Calculated properties

HISS run on baddeleyite (zirconium(IV) oxide), Hg substituting for Zr, net spin 0 μB at charge +2 and 1 μB at charge +1 (remark: such values missed their lab check) finished: emission width at 0 K (electron capture at charge +2) = 0.58 eV